Simulation summary

rev-vdW-DF2 run on WO2Br adsorbed on the W (110) facet finished: zero-point energy change on adsorption = 0.02 eV, net Bader charge on the adsorbate = -1.48 e, work function change on adsorption (one adsorbate per 1.14 nm²) = 0.33 eV, highest harmonic wavenumber of the adsorbate = 696 cm-1
ωB97M-V//ωB97X-D3(BJ) run on gas-phase dissociative electron attachment e⁻ + AlH(nBu) → AlH⁻ + nBu (remark: not checked against measurements) finished: thermochemical threshold energy at 0 K = 1.59 eV
r2SCAN-D4//ωB97X-D3(BJ) run on gaseous SnMe3(NH2), name: amidotrimethyltin (remark: not checked against measurements) finished: vertical ionization energy = 8.43 eV, adiabatic ionization energy = 7.94 eV
HSE06 ΔSCF run on Si4O5N2 on Si(001), N atom (bonded to 3 Si at 1.71 to 1.75 Å; 2.2 Å from the defect's centre; 0.3 Å into the amorphous Si4O5N2 from the interface) at interstitial H (charge -1; 1.9 Å into the Si from the interface) in a stack (remark: atoms' shifts narrowly missed their lab check; one small model of the interface) finished: core-level N 1s binding-energy shift (relative to the same atom without the defect) = -1.12 eV
r2SCAN meta-GGA run on amorphous indium-zinc oxide (1:5 In:Zn), O atom (bonded to 4 Zn; 3.43 Å from the defect) at an O vacancy holding one H (charge -1; as H on metal; the missing O was bonded to 4 Zn; nearest metals Zn at 1.8 Å, Zn at 1.9 Å, Zn at 2.1 Å, Zn at 2.7 Å and Zn at 3.1 Å) (remark: such values missed their lab check; a learned potential made the glass; it may ionize in a larger cell; metals trap two of the electrons, and in HSE06 such forms are almost never as stable as charge +1) finished: quadrupole coupling C_Q of ¹⁷O = 1.29 MHz, field-gradient asymmetry η = 0.87
optB88-vdW//rev-vdW-DF2 run on Ti(CH3NCH2)/C54-TiSi2(131) (Si/Ti-terminated, axis convention a < b < c) (remark: the same calculation in rev-vdW-DF2 missed its lab check) finished: formation energy (against Ti(s), CH4(g), NH3(g) and H2(g)) = 0.72 eV
r2SCAN+rVV10 run on unsupported (001) nanosheet comprising 6 cationic layers of m-Hf0.5Zr0.5O2 (P21/c), Hf/Zr in alternate layers, double-sided adsorption, 4 H2O per side, cell area 27 Å² (remark: not checked against measurements; some molecules are loosely bound and turn easily; sensitive to the arrangement of H) finished: effective coordination number in cation layer 1 (counted from the face with the higher vacuum level) = 6.6, effective coordination number in cation layer 2 (counted from the face with the higher vacuum level) = 6.7, effective coordination number in cation layer 3 (counted from the face with the higher vacuum level) = 6.8, effective coordination number in cation layer 4 (counted from the face with the higher vacuum level) = 6.8, effective coordination number in cation layer 5 (counted from the face with the higher vacuum level) = 6.7, effective coordination number in cation layer 6 (counted from the face with the higher vacuum level) = 7.1
B2GP-PLYP-D3(BJ)//ωB97X-D3(BJ) run on gas-phase negative ion formation via e⁻ + AlFBr → AlBr + F⁻ (remark: not checked against measurements) finished: thermochemical threshold energy at 0 K = 1.30 eV
r2SCAN meta-GGA run on amorphous indium-gallium oxide (2:1 In:Ga), O atom (neighbours Ga at 1.91 Å (which has 4 O), Ga at 1.95 Å (6 O), In at 2.15 Å (4 O); 2.25 Å from the defect) at an O vacancy holding one H (charge +1; as H on metal; the missing O was bonded to 2 In and 1 Ga; nearest metals Ga at 1.9 Å, In at 2.0 Å, In at 2.1 Å, Ga at 3.4 Å and In at 3.6 Å) (remark: not checked against measurements; a learned potential made the glass; without the cell's charged background, about 0.2 eV higher per unit of positive charge; with the core hole its sign may differ) finished: initial-state O 1s binding-energy shift (relative to its element's mean in the defect-free film) = 0.00 eV, initial-state O 1s binding-energy shift (relative to the same atom without the defect) = 0.57 eV
detailed balance with unit sticking on r2SCAN+rVV10//rev-vdW-DF2 run on SiH3N(C(CH3)(NCH3))(CH3) adsorbed on Si-terminated CoSi2(111) (remark: the same calculation in rev-vdW-DF2 missed its lab check on binding energies) finished: log10 of the desorption rate constant in s⁻¹ (200 °C) = 6.7, log10 of the desorption rate constant in s⁻¹ (300 °C) = 8.8, log10 of the desorption rate constant in s⁻¹ (400 °C) = 10.3
LC-ωPBE-D3(BJ)/SMD//B3LYP-D4 run on the aqueous cleavage of the Si-O bond of C6H18O3Si3 (SMILES C[Si]1(C)O[Si](C)(C)[O:2][Si:1](C)(C)O1, between its mapped atoms) by water, 3 further explicit waters, in pure water, direct path with no adduct (remark: this method missed its lab check) finished: Gibbs energy barrier at 25 °C (largest rise from the reactants or any minimum reached first) = 140.8 kJ/mol, log10 of the Eyring rate per bond in s⁻¹ (25 °C, in pure water) = -11.9
GGA-PBEsol run on monoclinic (P21/c) Hf0.5Zr0.5O2 with Sr on 3.12% of the cation sites and compensating vacancies on 1.56% of the O sites, clamped to the polar phase's (111) plane at +2% biaxial strain, in its own lowest orientation, one quasi-random Zr16Hf15SrO63 cell (remark: not checked against measurements) finished: shortest edge of the pseudocubic cell = 4.957 Å, middle edge of the pseudocubic cell = 5.126 Å, longest edge of the pseudocubic cell = 5.326 Å
GGA-PBEsol run on Ti substituting for Ni at the (110) twin boundary in MnP-type NiSi, one solute atom per 0.68 nm² (remark: not checked against measurements; the fracture surfaces are metastable) finished: Rice-Wang change in the work of separation per solute atom (negative if embrittling) (solute left where the cleavage finds it) = -0.12 eV
ωB97M-V//ωB97X-D3(BJ) run on gas-phase dissociation SnH2(py) → SnH2 + pyridine, py: pyridine (remark: not checked against measurements) finished: bond dissociation energy at 0 K = 0.91 eV
B2GP-PLYP-D3(BJ)//ωB97X-D3(BJ) run on gaseous B(OEt)3, name: triethoxyborane (TEB) (remark: not checked against measurements) finished: vertical ionization energy = 10.15 eV, adiabatic ionization energy = 9.75 eV
r2SCAN-D4//ωB97X-D3(BJ) run on dissociative electron capture by IrH to give Ir + H⁻ in the gas phase (remark: not checked against measurements; includes a large, rough spin-orbit shift) finished: thermochemical threshold energy at 0 K = 2.45 eV
B3LYP-D4/C-PCM with no outer waters run on aqueous [AuCl3(OH)]⁻, square planar, singlet finished: O-H bond length of the most positive H = 0.972 Å, zero-point energy = 43.4 kJ/mol, coordination number of Au = 4
r2SCAN on HSE06 geometries run on 4H-silicon carbide, (N_i + N_i) complex, 4H polytype, charge -1, spin 1/2, about C1 symmetry, nucleus: Si with 4 C at 1.90 to 1.99 Å and 1 N at 1.97 Å, 1.97 Å from the atom with the most spin (remark: this charge is never the stable one) finished: net spin on the atom (in its Voronoi cell) = 0.009 electrons
r2SCAN meta-GGA run on amorphous gallium zinc oxide (Ga:Zn = 1:2 in atomic ratio) with interstitial oxygen, peroxide-type site, coordination in charge state 0: O_a (Ga 1.89 Å, Zn 1.98 Å), O_b (Zn 1.96 Å, Zn 1.98 Å) (remark: a learned potential made the glass; not checked against measurements, and a related check on crystals missed; a single hole may be bound too weakly; one site in one model) finished: transition level below conduction band (0/-1) = 1.20 eV, transition level below conduction band (-1/-2) = 1.09 eV, transition level above valence band (0/-1) = 0.49 eV, transition level above valence band (-1/-2) = 0.60 eV
LAK on r2SCAN geometries run on amorphous In-Ga-Zn-O (In:Ga:Zn = 5:1:6), O atom (bonded to 1 In, 1 Ga and 1 Zn; 2.86 Å from the defect) at an O vacancy holding one H (charge +1; as H on metal; the missing O was bonded to 1 In, 1 Ga and 1 Zn; nearest metals Ga at 1.8 Å, Zn at 2.0 Å, In at 2.5 Å, Zn at 3.3 Å and In at 3.8 Å) (remark: such values missed their lab check; a learned potential made the glass) finished: quadrupole coupling C_Q of ¹⁷O = -4.10 MHz
harmonic transition-state theory on RPBE//rev-vdW-DF2 run on N(CH3)3* → CH3N(CH2)CH3* + H* on Al/Rh-terminated RhAl(110) finished: log10 of the forward rate constant in s⁻¹ (200 °C) = 3.4, log10 of the forward rate constant in s⁻¹ (300 °C) = 5.0, log10 of the forward rate constant in s⁻¹ (400 °C) = 6.1, log10 of the backward rate constant in s⁻¹ (300 °C, per site at unit coverages) = 6.2, log10 of the reaction probability per collision from the gas (300 °C) = -11.4
rev-vdW-DF2//r2SCAN+rVV10 run on OH-terminated amorphous HfO2 (6.7 OH nm⁻²), reaction C3H9Si* + H2O → C3H10OSi + H* at a full inhibitor layer of (dimethylamino)trimethylsilane (bound by SiMe3(NMe2) + H* → SiC3H9* + C2H7N; 2.5 per nm²), 1.19 nm² periodic slab model (remark: r2SCAN+rVV10 missed its lab check on layers' densities and losses; one patch of a glass that a learned potential made) finished: reaction energy (from the separated reactants to the adsorbed products) = -0.29 eV, reaction energy (from the separated reactants to the separated products) = 0.41 eV, desorption energy of the gaseous product = 0.71 eV
optB88-vdW//rev-vdW-DF2 run on reaction Ru(dmpd)2* + O* → Ru(CH3C(CH2)CHC(CH2)CH2)(dmpd)* + OH* on Ru(10-15), dmpd: 2,4-dimethylpentadienyl (remark: this method puts whole depositions too far uphill) finished: reaction energy (each species adsorbed separately) = -1.14 eV
r2SCAN+rVV10 run on polar orthorhombic (Pca21) Hf0.5Zr0.5O2 with Ce on 6.25% of the cation sites, (001) film at -2% biaxial strain, one quasi-random Hf15Zr15Ce2O64 cell, single domain, axis 1 the long one and 3 along the polarization as counted from fluorite (remark: not checked against measurements) finished: elastic constant C11 = 447 GPa, elastic constant C22 = 402 GPa, elastic constant C33 = 416 GPa, elastic constant C23 = 153 GPa, elastic constant C13 = 144 GPa, elastic constant C12 = 200 GPa